{"compound": "Sc2S", "space_group": "Pnma", "method": "r²SCAN", "electron count per formula unit in the interstitial region": 0.06}
{"compound": "Rb6OBr3", "space_group": "R-3c", "method": "r2SCAN+rVV10", "electron count per formula unit in the interstitial region": 0.42}